HfO<sub>2</sub> in the polar orthorhombic Pca2_1 phase, (111) film at +2% biaxial strain | r2SCAN+rVV10 | mean atomic charge of Hf from Bader analysis: 2.74 e | mean atomic charge of O from Bader analysis: -1.37 e
polar orthorhombic (Pca21) Hf0.5Zr0.5O2, (011) film at 0% biaxial strain, one quasi-random Hf16Zr16O64 cell | r2SCAN+rVV10 | mean atomic charge of Hf from Bader analysis: 2.73 e | mean atomic charge of Zr from Bader analysis: 2.69 e | mean atomic charge of O from Bader analysis: -1.36 e